Simulation summary

compound  case  theory  number of broken back bonds in the cell
Si(100)-(2×1) passivated with one Br per dimer atom, in which 6.8 Br/nm² have been swapped for F  1.18 nm² surface cell  r²SCAN+rVV10  0